Simulation summary

Cl(Se) in 2H-WSe2 (P6_3/mmc, #194) was studied in DD-RSH-CAM (remark: not converged with the cell's size; this method missed its lab check on levels), where its emission width at 300 K (hole capture at charge 0) equals 0.24 eV.
Mn(i) in hexagonal BN was studied in DD-RSH-CAM (remark: a lower state may be missing; this method missed its lab check on levels), where its emission width at 300 K (hole capture at charge +1) equals 0.61 eV.
Ce(In) in rhombohedral ZnInGaO4 (R3m, #160) was studied in HSE (remark: not checked against measurements), where its emission width at 300 K (hole capture at charge 0) equals 0.67 eV.
Bi(In) in zinc blende InP was studied in HSE, where its emission width at 300 K (hole capture at charge 0) equals 0.24 eV.
Within HSE, Cu(Ti) in cubic SrTiO3 (remark: this method missed its lab check on levels) is found to have an emission width at 300 K (electron capture at charge -1) of 0.71 eV.
Ta on Zr's site in HfZrO4 (P21) (an ordered alloy) was studied in DD-RSH-CAM (remark: this method missed its lab check on levels), where its emission width at 300 K (hole capture at charge 0) equals 0.69 eV.
Ni on C's site in C (Fd-3m) was studied in DD-RSH-CAM (remark: this method missed its lab check on levels), where its emission width at 300 K (electron capture at charge 0) equals 0.33 eV.
Ta(Al) in cubic ordered In0.75Al0.25As (P-43m, #215) (ordered phase of the alloy) was studied in HSE, where its emission width at 300 K (electron capture at charge +2) equals 0.18 eV.
Sn(Cd) in wurtzite CdSe was studied in HSE (remark: a charge may not be stable), where its emission width at 300 K (hole capture at charge +1) equals 0.38 eV.
A substitutional sodium impurity at the scandium site in ScAl7N8 (No. 8) (alloy with an ordered atomic arrangement) was studied in DD-RSH-CAM, where its emission width at 300 K (electron capture at charge -1) equals 0.62 eV.
Within HSE, Pb(In) in monoclinic ordered In0.125Al0.875N (Cm, #8) (ordered phase of the alloy) (remark: a charge may not be stable; this method missed its lab check on levels) is found to have an emission width at 300 K (hole capture at charge 0) of 0.63 eV.
A vanadium-on-Hf substitution in orthorhombic HfO2 (Pca2_1, #29) was studied in HSE (remark: this method missed its lab check on levels), where its emission width at 300 K (electron capture at charge 0) equals 0.84 eV.
Within HSE, Ce(Zr) in monoclinic ZrO2 (P2_1/c, #14) (remark: not checked against measurements) is found to have an emission width at 300 K (hole capture at charge -1) of 0.69 eV.
Co(i) in zinc blende SiC was studied in HSE (remark: a lower state may be missing; this method missed its lab check on levels), where its emission width at 300 K (hole capture at charge 0) equals 0.46 eV.
Within HSE, Y(Al) in alpha-Al2O3 (R-3c, #167) is found to have an emission width at 300 K (electron capture at charge +1) of 0.89 eV.
W on Ta's site in B-Ta2O5 (C2/c) was studied in DD-RSH-CAM, where its emission width at 300 K (hole capture at charge 0) equals 0.77 eV.
Ag(i) in wurtzite ZnO was studied in DD-RSH-CAM (remark: a lower state may be missing; this method missed its lab check on levels), where its emission width at 300 K (electron capture at charge +2) equals 0.56 eV.
Within DD-RSH-CAM, Cu(Ga) in cubic GaP (remark: may be too deep; this method missed its lab check on levels) is found to have an emission width at 300 K (hole capture at charge -2) of 0.27 eV.
Within DD-RSH-CAM, H(Se) in orthorhombic GeAsSe (Pnna, #52) (remark: a charge may not be stable; this method missed its lab check on levels) is found to have an emission width at 300 K (electron capture at charge +1) of 0.46 eV.
Within DD-RSH-CAM, As(O) in YAG (Y3Al5O12) (Ia-3d, #230) (remark: this method missed its lab check on levels) is found to have an emission width at 300 K (hole capture at charge -1) of 0.68 eV.
Ru(Hf) in 1T-HfS2 was studied in HSE, where its emission width at 300 K (electron capture at charge 0) equals 0.33 eV.
Within DD-RSH-CAM, Sn(Y) in bixbyite Y2O3 (8a site, CN = 6 (O), d_avg = 2.28 Å) (remark: a charge may not be stable; the carriers may be the host's own; this method missed its lab check on levels) is found to have an emission width at 300 K (hole capture at charge -2) of 0.70 eV.
Within DD-RSH-CAM, C on N's site in YAl3N4 (Cm) (an ordered alloy, on the 2a site with 2 Al + 2 Y neighbours at a mean 1.99 Å) (remark: this method missed its lab check on levels) is found to have an emission width at 300 K (hole capture at charge -1) of 0.51 eV.
Within HSE, Mn(Mo) in 2H-MoS2 (remark: this method missed its lab check on levels) is found to have an emission width at 300 K (electron capture at charge 0) of 0.16 eV.
Within HSE, vanadium (V, which isn't a vacancy) on Cd's site in zinc-blende CdTe (F-43m) (remark: this method missed its lab check on levels) is found to have an emission width at 300 K (electron capture at charge +1) of 0.29 eV.
Within HSE, Ir on Ti's site in anatase TiO2 (I41/amd) is found to have an emission width at 300 K (electron capture at charge +2) of 0.61 eV.
B(Ga) in β-Ga2O3 (C2/m, #12) (Wyckoff position 4i, 4-fold coordinated by O, average bond length 1.85 Å) was studied in DD-RSH-CAM, where its emission width at 300 K (electron capture at charge +1) equals 0.88 eV.
Cr(i) in B3 AlP was studied in HSE (remark: a lower state may be missing; a charge may not be stable; this method missed its lab check on levels), where its emission width at 300 K (electron capture at charge +2) equals 0.29 eV.
Within DD-RSH-CAM, W(Al) in monoclinic Al7BN8 (Cm, #8) (ordered compound, not a random alloy, Wyckoff site 4b, 4 × N at d_avg = 1.90 Å) is found to have an emission width at 300 K (hole capture at charge +1) of 0.75 eV.
B on O's site in MgO (Fm-3m) was studied in DD-RSH-CAM, where its emission width at 300 K (electron capture at charge +4) equals 0.86 eV.
Gd(Si) in zinc blende Ge0.5Si0.5 was studied in DD-RSH-CAM (remark: not converged with the cell's size; a charge may not be stable; this method missed its lab check on levels), where its emission width at 300 K (electron capture at charge 0) equals 0.30 eV.
Sn(Al) in zinc blende AlSb was studied in HSE (remark: a lower state may be missing; a charge may not be stable; this method missed its lab check on levels), where its emission width at 300 K (hole capture at charge 0) equals 0.22 eV.